Ti$_{6}$Ga$_{2}$N in P4/mmm, no. 123 by r²SCAN => bulk modulus K 142 GPa
SmThN$_{2}$ in R$\bar{3}$m, no. 166 by GGA-PBEsol => bulk modulus K 172 GPa
Sc$_{5}$Al$_{2}$O$_{2}$ in Imma, no. 74 by r²SCAN => bulk modulus K 91 GPa
TaNb$_{4}$Se$_{2}$S$_{2}$ in C2/m, no. 12 by r²SCAN => bulk modulus K 133 GPa
rhombohedral NdCr$_{3}$(BO$_{3}$)$_{4}$ by r2SCAN+U => bulk modulus K 190 GPa
MnInAlS$_{4}$ in I$\bar{4}$, no. 82 by r2SCAN+rVV10 => bulk modulus K 42 GPa
Ca$_{5}$B$_{3}$N$_{6}$ in Im$\bar{3}$m, no. 229 by r2SCAN+rVV10 => bulk modulus K 98 GPa
Mn$_{3}$Fe$_{2}$Si$_{3}$ in P6$_{3}$/mcm, no. 193 by r²SCAN => bulk modulus K 161 GPa
ordered HgGeSb$_{1.5}$P$_{0.5}$ in C2, no. 5 by r2SCAN+rVV10 => bulk modulus K 55 GPa
ordered Sn$_{0.125}$Ge$_{0.875}$Te in R3m, no. 160 by r2SCAN+rVV10 => bulk modulus K 36 GPa
Pd$_{12}$Cu$_{6}$Sb in R$\bar{3}$, no. 148 by r2SCAN+rVV10 => bulk modulus K 182 GPa
Zr3Ta3N in Fd-3m by r²SCAN => bulk modulus K 160 GPa
LiAcBi in P4/nmm, no. 129 by r2SCAN+rVV10 => bulk modulus K 41 GPa
HoTiFe$_{8}$Co$_{3}$ in Imm2, no. 44 by r²SCAN => bulk modulus K 153 GPa
BiSc3S6 in Fdd2 by r2SCAN+rVV10 => bulk modulus K 55 GPa
Fe13Ga3 in Amm2 by r²SCAN => bulk modulus K 155 GPa
TiTa$_{6}$W$_{5}$ in Amm2, no. 38 by r²SCAN => bulk modulus K 233 GPa
Sb$_{2}$Te$_{2}$S in R$\bar{3}$m, no. 166 by r2SCAN+rVV10 => bulk modulus K 32 GPa
Nb5Se2 in I4/mmm by r2SCAN+rVV10 => bulk modulus K 86 GPa
delta-elemental chromium by r²SCAN => bulk modulus K 275 GPa; vs lab value: Cr (bcc, Im-3m): bulk modulus 162 GPa (polycrystal)
Zn2Fe7O12 in I41/amd by r2SCAN+U => bulk modulus K 182 GPa
La2NiSi in Amm2 by r2SCAN+rVV10 => bulk modulus K 63 GPa
Cu$_{3}$AsSeS$_{3}$ in Cm, no. 8 by r²SCAN => bulk modulus K 78 GPa
BaCaBi in P4/nmm, no. 129 by r2SCAN+rVV10 => bulk modulus K 28 GPa